[transition-state theory on r2SCAN+rVV10] W(110) (clean surface), reaction MoOCl4 → MoOCl3* + Cl* at a full inhibitor layer of butylphosphonic acid (bound by BuPO3H2 → PC4H10O3* + ½ H2; 5.4 per nm²), less one molecule per cell,, at a gas pressure of 10 Pa, in a 1.48 nm² simulation cell (remark: not checked against measurements; a product has no bond to the surface, and might desorb; each molecule is taken to wait as the bound ion; the inhibitors move aside, over an unknown barrier; the reference layer relaxed to a lower form; with estimated vibrations): decadic logarithm of the reverse reaction rate constant, k in s⁻¹, at 400 °C = 5.2